Calculated properties

crystal  space group  system  functional  remark  result
N2 Pb1 Zr2  P4/nmm, tetragonal  -  r²SCAN  -  density 8.35 g/cc; formation energy with respect to competing phases 181 meV atom⁻¹; atomization energy per atom 6.14 eV atom⁻¹; DOS at E_F 0.42 per eV per atom
Cu1 Li1 S4 Si1 Zn1  I-4, tetragonal  -  HSE  -  calculated band gap E_g 3.58 eV
(100)-oriented Cs3 In1 O3 surface  P21/c, monoclinic  -  r²SCAN  on (100), with the saddle 0.15 eV below the gas  H2 dissociation barrier starting from the gas-phase molecule at the r2SCAN level 0 eV
(0001)-oriented Ba1 Mo6 O12 surface  R-3, rhombohedral  -  r²SCAN  on (0001), next to Ba and Mo  E_FS(H2 dissociation, adjacent fragments, r²SCAN) 0.34 eV
Al1 Co2 Mo1  Fm-3m, cubic  -  r²SCAN  -  formation energy -0.23 eV atom⁻¹
distrontium germanide  P-62m, hexagonal  -  r2SCAN-L  -  density 4.09 g/cc; DOS at E_F 0.02 per eV per atom
Hf1 Hg1 S6 Sc2  Imma, orthorhombic  -  the study of doping limits (r2SCAN, against HSE06's band edges)  -  n-type Fermi-level limit below E_C 0.05 eV; p-type doping limit relative to the valence band maximum 1.16 eV; minimum of the electron and hole doping limits 0.05 eV
thorium ditelluride  P-3m1, trigonal  -  HSE  -  calculated band gap E_g 1.97 eV
In1 Ni4 Zr1  F-43m, cubic  -  r²SCAN  the magnetic order is undecided  net magnetic moment μ 0.03 μ_B/atom
La6 N8 W1  Fm-3m, cubic  -  r²SCAN  -  formation energy -1.32 eV atom⁻¹
LiCd4Zn6InS12  P2/m  -  r2SCAN+rVV10  -  compression modulus 55 GPa
Sc6V24C25  P4/m  -  r²SCAN  -  shear modulus 164 GPa; elastic modulus (E) 399 GPa
RbTiO3  C2/m  -  r²SCAN  -  atomic volume 16.0 Å³/atom
Ti3Pd2C2  R-3m  -  r²SCAN  -  formation energy -0.81 eV atom⁻¹
Ba3Ge2O4  R-3m  -  r2SCAN+rVV10  -  atomic volume 20.5 Å³/atom
Ga3 Zr2  Fdd2, orthorhombic  -  r²SCAN  -  net magnetic moment μ 0.00 μ_B/atom
Ba1 S2 Y1  R-3m, rhombohedral  -  r²SCAN  -  atomic volume 25.9 Å³/atom
CaLaAlSiO6  F-43m  (211) surface  r²SCAN  -  surface formation energy 1.41 J/m²
O17 Rb18 Ti4  P-1, triclinic  interstitial O  r²SCAN  -  change in cell volume induced by one extra oxygen atom -7.3 Å^3; Δμ_tot of the cell upon incorporation of a single O atom 2 Bohr magnetons
Fe2RuAl2Si3  P-1  (010) surface  r²SCAN  -  surface formation energy 1.84 J/m²
Al5 Ti2 W11  P2/m, monoclinic  -  r²SCAN  -  net magnetic moment μ 0.00 μ_B/atom
Cr1 Fe1 O5 P1  Pnma, orthorhombic  -  r2SCAN+U  -  largest atom-resolved magnetic moment 3.41 Bohr magnetons; μ_0M 0.13 T; energy of the lowest non-ferromagnetic order relative to the ferromagnetic state -24 meV per magnetic atom
NbW2C3  P-62m  -  r²SCAN  -  compression modulus 357 GPa
(30-31)-oriented Ni3Sn-type La3Al surface  -  -  r²SCAN  -  surface formation energy 0.85 J/m²